Computed values

According to GAM, Ca2Ta2O7 (space group Fd-3m) (at 7.5 GPa) has a lowest zone-center optical phonon frequency (negative if imaginary) of -33.26 cm⁻¹, an ε_∞ (isotropic average) of 4.825, an orientationally averaged refractive index in the long-wavelength limit of 2.197 and a signed birefringence (n_ε − n_ω) of 0.000.
According to vdW-DF2, Fe2Pd (space group Cmmm) has a near-Fermi-level density of states (DOS, window half-width ≈ 0.2 eV) of 1.108 states/eV per atom, a spin polarization near E_F of -75.43 % and a largest local magnetic moment (spin contribution) of 2.810 μB.
According to TM, Mg2Ge4Te3Se3 (space group Cm) (remark: doubtful) has an average electron effective mass of 0.21 m_e.
According to r²SCAN, Al2B3N5 (space group Imm2) has a Voigt–Reuss–Hill shear modulus of 206.9 GPa, a VRH Young's modulus of 502.7 GPa, a Poisson's ratio (Hill) of 0.214, an estimated Vickers hardness (empirical correlation) of 31.25 GPa and a longitudinal wave speed c_L in a polycrystal of 12.88 km s⁻¹.
At the GGA-PBEsol level, Ir2AgAuSn8 (space group I4/mmm) (+6.75% shear strain between [001] and [100]) shows a near-Fermi-level density of states (DOS, window half-width ≈ 0.4 eV) of 0.433 states/eV per atom, an E(ε) − E(0) of 7.406 meV/atom and a shear stress component of 1.452 GPa.
At the SevenNet-0 (machine-learned potential) level, rutile VO2 (+0.75% biaxial strain in the (110) plane) shows an E(ε) − E(0) of 2.600 meV/atom and a mean biaxial stress (tension positive) of 2.848 GPa.
At the PET-OMat-S (machine-learned potential) level, Sr2Cu2GeSi (space group P4mm) shows a formation energy of -0.35 eV/atom.
At the HSE level, MgCdSc8Zr2 (space group I4/mmm) shows a formation energy of -0.03 eV/atom.
According to GGA-PBEsol, SrPdZn4 (space group P-6m2) has a lowest zone-center optical phonon frequency (negative if imaginary) of 82.18 cm⁻¹.
At the CHGNet 0.3.0 (machine-learned potential) level, Hf3ZrTi2Au3Cu3 (space group Cmm2) (+2.4% uniaxial strain along [001], other dimensions held) (remark: without LO-TO splitting) shows a maximum zone-center phonon frequency (no LO-TO splitting) of 170 cm⁻¹.
At the PET-OMat-S (machine-learned potential) level, MgV2O6 (space group C2/m) (-2.4% biaxial strain in the (010) plane, other dimensions held) shows a lowest zone-center optical phonon frequency (negative if imaginary) of 106.7 cm⁻¹.
According to GGA-PBEsol, Na2Ga2O2SSe (space group Pm) (remark: without LO-TO splitting) has a maximum zone-center phonon frequency (no LO-TO splitting) of 686 cm⁻¹.